Compound & Space group & System & Theory & Remark & Result \\
\hline
C15 YIr$_{2}$ & Fd$\bar{3}$m, #227 & Zr incorporated on the Y sublattice, 1/8 substitution & GGA-PBEsol & - & substitution energy 0.40 eV \\
ordered Rb$_{0.5}$K$_{0.5}$H & R$\bar{3}$m, #166 & (11$\bar{2}$0)-oriented surface, thickness t = 4.1 Å & GGA-PBE & - & calculated band gap 2.44 eV \\
β-tin-type indium antimonide & - & (100)-oriented surface, thickness t = 17.4 Å & LDA & - & density of states within about 0.2 eV of the Fermi level 0.416 states/eV per atom \\
ordered Al$_{0.75}$In$_{0.25}$P$_{0.5}$Sb$_{0.5}$ & P1, #1 & neutral P vacancy defect (next to 2 Al and 2 In), pure-element reservoirs, 32-atom supercell & GGA-PBE & - & formation energy 2.60 eV \\
V$_{2}$CoNiSiGe & I2$_{1}$2$_{1}$2$_{1}$, #24 & - & GGA-PBE & - & volume 13.8 Å³ per atom \\
In2S2Se & C2 & (100) surface, 19.8 Å film & GGA-PBE & - & surface energy 0.27 J/m² \\
K$_{4}$ZnP$_{2}$ & R$\bar{3}$m, #166 & (11$\bar{2}$0)-oriented surface, thickness t = 8.4 Å & r²SCAN & - & electron affinity 2.20 eV \\
LiBiSeTe & Pmn2$_{1}$, #31 & (100)-oriented surface, thickness t = 4.4 Å & LDA & doubtful: it includes the strain energy of another functional's geometry & surface energy 0.26 J/m² \\